Calculated properties

We ran r²SCAN+U on Mg14FeVO16 (P4/mmm, #123) and found that its bulk modulus B0 is 169 GPa.
We ran DFT (r2SCAN) on Ti3V2N4 (C2/m) and found that its formation energy from the elements is -1.62 eV atom⁻¹.